DFT results

non-crystalline InGaZnO4, O atom (bonded to 2 In and 1 Ga; 3.94 Å from the defect) at an O vacancy (charge 0; the missing O was bonded to 2 In and 1 Zn; nearest metals In at 1.8 Å, In at 1.8 Å, Zn at 2.9 Å, Zn at 3.4 Å and Ga at 3.6 Å) by r2SCAN (remark: such values missed their lab check; a learned potential made the glass) → C_Q(¹⁷O) 5.27 MHz, EFG asymmetry parameter η 0.39
amorphous In-Ga-Zn-O (In:Ga:Zn = 1:1:2), O atom (bonded to 1 Ga and 3 Zn; 3.87 Å from the defect) at interstitial H (charge -1; as a hydroxyl; nearest metals Ga at 2.3 Å, Zn at 2.4 Å, Zn at 2.5 Å, Ga at 2.6 Å and In at 2.8 Å) by r2SCAN (remark: such values missed their lab check; a learned potential made the glass; metals trap two of the electrons, and in HSE06 such forms are almost never as stable as charge +1; includes a lasting rearrangement of the glass) → C_Q(¹⁷O) -2.56 MHz, EFG asymmetry parameter η 0.42